{"formula": "YCrCo₆", "sg": "P4/mmm", "xc": "DFT-LDA", "remark": "doubtful", "Voigt–Reuss–Hill shear modulus [GPa]": 103.2, "isotropic Young's modulus in the Voigt–Reuss–Hill (VRH) scheme [GPa]": 266.8, "elastic modulus C11 [GPa]": 326.7, "elastic modulus C12 [GPa]": 159.4, "elastic modulus C13 [GPa]": 161.4, "elastic modulus C33 [GPa]": 316.5}